| formula | space group | case | method | remark | κ_L reduction at 300 K [%] | defect contribution to the thermal resistivity at 300 K [m K/kW] |
|---|---|---|---|---|---|---|
| 3C-SiC | F-43m | interstitial B, charge +3, no free-carrier scattering, 1e20 defects/cm³ | r2SCAN + T-matrix and Boltzmann transport | this method missed its lab check on dopants that give free carriers; the defect's scattering is probably a little low; may not be converged in the phonon mesh | 32 | 0.94 |